Computed values

At the r²SCAN+U level, the bismuth zinc iron oxide BiZn<sub>2</sub>FeO<sub>5</sub> (space group P6<sub>3</sub>/mmc, #194) shows a shear modulus of 43 GPa and a Young's modulus of 117 GPa.
According to r2SCAN meta-GGA, the calcium cobalt rhodium boride Ca<sub>2</sub>CoRh<sub>4</sub>B<sub>4</sub> (space group Fmmm, #69) has a shear modulus of 96 GPa and a Young's modulus of 242 GPa.
At the r²SCAN+rVV10 level, the indium chromium telluride In<sub>2</sub>CrTe<sub>4</sub> (space group P-3m1, #164) shows a shear modulus of 11 GPa and a Young's modulus of 29 GPa.
According to r2SCAN meta-GGA, Mg<sub>2</sub>(CH<sub>2</sub>O<sub>2</sub>N)(BO<sub>3</sub>) (space group Ama2, #40) has a shear modulus of 13 GPa and a Young's modulus of 36 GPa.
At the r2SCAN meta-GGA level, LiCa<sub>5</sub>CoPd<sub>3</sub>N<sub>2</sub> (space group Pmm2, #25) shows a shear modulus of 32 GPa and a Young's modulus of 83 GPa.
According to r2SCAN meta-GGA, the Ir-Be-Al compound IrBeAl (space group I4mm, #107) has a shear modulus of 118.2 GPa and a Young's modulus of 297 GPa.
According to r2SCAN meta-GGA, the lanthanum iron gallium germanide LaFeGa<sub>4</sub>Ge<sub>2</sub> (space group P4/mmm, #123) has a shear modulus of 25 GPa and a Young's modulus of 67 GPa.
At the r²SCAN+U level, Li4Cu3NiO7F (space group R3m) shows a shear modulus of 28 GPa and a Young's modulus of 79 GPa.
At the r2SCAN meta-GGA level, the bismuth ruthenium oxide Bi<sub>6</sub>RuO<sub>12</sub> (space group P-1, #2) shows a shear modulus of 25 GPa and a Young's modulus of 68 GPa.
At the r²SCAN+rVV10 level, B8 FeO (space group P63/mmc) shows a shear modulus of 115 GPa and a Young's modulus of 295 GPa. Experimentally, FeO (wüstite, Fm-3m) has a shear modulus of 47 GPa (298 K, polycrystalline average).
At the r2SCAN meta-GGA level, the cobalt tantalum germanide Co<sub>2</sub>TaGe (space group P6<sub>3</sub>/mmc, #194) shows a shear modulus of 111 GPa and a Young's modulus of 283 GPa.
According to r2SCAN meta-GGA, Ba2BiNbO6 (space group Fm-3m) has a shear modulus of 60 GPa and a Young's modulus of 156 GPa.
At the GGA-PBEsol level, the nickel palladium selenide NiPd<sub>4</sub>Se (space group Cmmm, #65) shows a shear modulus of 42 GPa and a Young's modulus of 117 GPa.
At the r²SCAN+U+rVV10 level, Fe<sub>3</sub>O<sub>3</sub>(OH)<sub>3</sub>·H<sub>2</sub>O (space group P2<sub>1</sub>2<sub>1</sub>2<sub>1</sub>, #19) shows a shear modulus of 58 GPa and a Young's modulus of 147 GPa.
According to r²SCAN+rVV10, CuAu-ordered GaSb<sub>0.5</sub>As<sub>0.5</sub> has a shear modulus of 40 GPa and a Young's modulus of 99 GPa.
According to r²SCAN+rVV10, RbOCN (space group Pbcm) has a shear modulus of 12 GPa and a Young's modulus of 31 GPa.